ωB97X-D3(BJ) gives gaseous HOCO⁻ (singlet, anion of: hydroxyformyl radical) a net Hirshfeld charge on the OH fragment of -0.27 e, a Hirshfeld partial charge on carbon of -0.29 e and a Hirshfeld charge q of the O atom without O–H bonds of -0.44 e.